First-principles data

[HSE06] PdHf31O64 (Cmm2, orthorhombic): theoretical bandgap energy = 3.53 eV
[r2SCAN] La2ThO3Te2 (P4/nmm, tetragonal): formation energy = -3.15 eV per atom
[revTPSS] Y2ScNi (Pnma, orthorhombic): V/N = 23.7 Å3/atom
[HSE06] CuAlSnGeN4 (I-4, tetragonal): theoretical bandgap energy = 1.39 eV
[r2SCAN] L10 MnIr: largest site-resolved magnetic moment = 3.42 μB, μ_0M = 0.00 T, Fermi-level spin polarization magnitude = 0.00 %, energy by which FM order is favored over the best competing order = -185 meV per magnetic atom
[r2SCAN+U] pyrochlore Lu2Mn2O7: incompressibility = 216 GPa
[r2SCAN] ScHf5Pd16Si7 (I4mm), (211) surface: specific surface energy = 1.89 J/m²
[r2SCAN] Na2CaAu3As3 (R-3c, rhombohedral): largest site-resolved magnetic moment = 0.05 μB, μ_0M = 0.02 T, Fermi-level spin polarization magnitude = 36 %
[r2SCAN] Ba2Ca13Pt6In3 (C2/m, monoclinic): ρ_calc = 5.52 g cm⁻³, energy relative to competing phases = 22 meV/atom, E_coh = 3.77 eV per atom, total density of states (TDOS) at E_F = 0.36 per eV per atom
[r2SCAN] ordered Hg0.75Zn0.25Te0.25S0.75 (R3m, rhombohedral): incompressibility = 54 GPa
[r2SCAN] Fe2AsSe3 (P21/c): largest site-resolved magnetic moment = 0.89 μB, μ_0M = 0.00 T, energy by which FM order is favored over the best competing order = -7 meV per magnetic atom
[r2SCAN] YOsB2 (Pnma, orthorhombic), neutral Vac_Y: change in net spin moment caused by a single vacancy = 0.00 μB
[an optimally tuned hybrid with spin-orbit coupling] thortveitite-type Mg2As2O7: theoretical bandgap energy = 7.12 eV
[DD-r2SCANH with spin-orbit coupling] AgCuMgSiTe4 (Pc, monoclinic): smallest vertical gap relative to the band gap E_g, both from DD-r2SCANH = 0.13 eV
[r2SCAN] Hf6SnO13 (P-1): shear elastic modulus = 75 GPa, modulus of elasticity in tension = 195 GPa
[r2SCAN] ZnBeAlPN4 (I-4): shear elastic modulus = 140 GPa, modulus of elasticity in tension = 345 GPa